First-principles data

| Crystal | Symmetry | Case | Method | Remark | Result |
|---|---|---|---|---|---|
| an extra Ir atom in amorphous HfO2 | - | charge -1, Fermi level at mid-gap, mean over cells' lowest sites | HSE06 on r2SCAN geometries | not checked against measurements; a learned potential made the glass; the glass settled further in some cells | solution energy relative to an isolated Ir atom -2.28 eV |
| amorphous InGaZnO4 of low density (5.53 g/cm³) | - | O atom (bonded to 3 In and 1 Ga; 3.49 Å from the defect) at an O vacancy (charge 0; the missing O was bonded to 3 In and 1 Ga; nearest metals In at 1.5 Å, Ga at 1.8 Å, In at 2.6 Å, In at 2.7 Å and Ga at 3.2 Å) | r2SCAN meta-GGA | such values missed their lab check; a learned potential made the glass; includes a lasting rearrangement of the glass | ¹⁷O quadrupolar coupling constant C_Q -2.45 MHz; quadrupolar asymmetry 0.64 |
| gas-phase electron-impact dissociative ionization e + SiF(OSiH3) → SiF⁺ + SiH3O + 2e | - | - | r2SCAN-D4//ωB97X-D3(BJ) | not checked against measurements | 0 K thermochemical threshold energy 13.02 eV |
| a vacancy of Mo in free-standing monolayer MoS2 (2H) under 2% biaxial compression | - | - | HSE06 hybrid DFT | such values missed their lab check | transition level ε(-1/-2) measured from the VBM 2.28 eV; transition level ε(-1/-2) measured down from the CBM 0.22 eV; (-1/-2) charge transition level relative to the vacuum level -4.00 eV |
| WSi2 | I4/mmm | Sn on Si's site, rich limits set by the pure elements or spontaneous vacancies, ignoring other compounds | optB86b-vdW on r2SCAN geometries | not checked against measurements; may not be converged with the cell's size | Sn impurity formation energy in the W-rich limit, referenced to bulk Sn 1.73 eV; Sn impurity formation energy in the Si-rich limit, referenced to bulk Sn 2.19 eV |
| gas-phase reaction GaMe2(StBu) → GaMe2 + StBu | - | - | a collision-limit estimate on ωB97M(2)//PBE0-D3(BJ) | not checked against measurements | log₁₀ of the upper-bound high-pressure-limit rate coefficient in s⁻¹ at 200 °C -20.0; log₁₀ of the upper-bound high-pressure-limit rate coefficient in s⁻¹ at 300 °C -13.2; log₁₀ of the upper-bound high-pressure-limit rate coefficient in s⁻¹ at 400 °C -8.4 |
| zinc-blende boron monoarsenide | - | point defect H_i, charge -1, no free-carrier scattering, 1e20 defects/cm³ | r2SCAN + T-matrix and Boltzmann transport | this method missed its lab check on dopants that give free carriers | average phonon-defect scattering rate at 1.5 THz due to force-constant changes only 0.19 ns⁻¹; average phonon-defect scattering rate at 2 THz due to force-constant changes only 0.65 ns⁻¹; average phonon-defect scattering rate at 3 THz due to force-constant changes only 5.2 ns⁻¹; average phonon-defect scattering rate at 4 THz due to force-constant changes only 33 ns⁻¹; average phonon-defect scattering rate at 6 THz due to force-constant changes only 40 ns⁻¹; average phonon-defect scattering rate at 8 THz due to force-constant changes only 31 ns⁻¹ |
| zinc-blende SiGe | F-43m | vacancy of Si, an ordered alloy, charge -3, spin 1/2, about C2v symmetry, nucleus: Si with 4 Ge at 2.40 to 2.44 Å, 4.47 Å from the atom with the most spin, mean of 4 alike | HSE06 hybrid DFT | rough, as it's sensitive to the k-mesh; the isotropic part lacks core polarization | isotropic part of the ²⁹Si hyperfine tensor -7.69 MHz; anisotropic part b of the silicon-29 hyperfine interaction (where A∥ = a + 2b) -1.57 MHz |
| NH2/NH-terminated amorphous Si3N4 (4.3 NH2/nm², 4.3 NH/nm²) | - | reaction [C5H7O2]* + WCl5 → Cl* + [C5H7O2]WCl4 at a full inhibitor layer of acetylacetone (enol) (bound by Hacac + NH2* → C5H7O2* + NH3; 3.4 per nm²), 1.16 nm² cell, gas at 10 Pa | transition-state theory on r2SCAN+rVV10 | not checked against measurements; a higher saddle may lie on the way; from a constrained structure, not a true saddle; its edge-sharing tetrahedra may be unusually reactive; one patch of a glass that a learned potential made; the slab has a lower form; with estimated vibrations | common logarithm of the net per-site reaction rate in s⁻¹ at 250 °C, competition from other reactions ignored -27.9; common logarithm of the net per-site reaction rate in s⁻¹ at 400 °C, competition from other reactions ignored -21.0; common logarithm of the net per-site reaction rate in s⁻¹ at 550 °C, competition from other reactions ignored -17.5 |
| gas-phase reaction YCp3 + HF → YCp2F + CpH | - | - | transition-state theory on PBE0-D3(BJ) | not checked against measurements; the reactants first form a complex; the barrier from the reactants' complex may be much higher | common logarithm of the pseudo-unimolecular rate constant in s⁻¹ at 300 °C with the co-reactant at 100 Pa 6.3; common logarithm of the pseudo-unimolecular rate constant in s⁻¹ at 400 °C with the co-reactant at 100 Pa 5.9 |
| disilicon dinitride oxide | Cmc21 | F_O–Va_Si center, charge -2, spin 1/2, about C1 symmetry, nucleus: N with 2 Si at 1.62 Å, 3.11 Å from the atom with the most spin | r2SCAN on HSE06 geometries | - | spin-up minus spin-down electron count in the atom's Voronoi cell 0.042 electrons |
| rutile tin(IV) oxide | - | point defect Ta_Sn, charge +1, no free-carrier scattering, 1e20 defects/cm³, averaged over directions | PBEsol (partly with r2SCAN force constants) + T-matrix and Boltzmann transport | the same calculation in r2SCAN missed its lab check on dopants that give free carriers; the defect's scattering is probably a little low | lattice thermal conductivity κ_L at 200 K 46.0 W m-1 K-1; lattice thermal conductivity κ_L at 400 K 22.7 W m-1 K-1; lattice thermal conductivity κ_L at 600 K 15.0 W m-1 K-1 |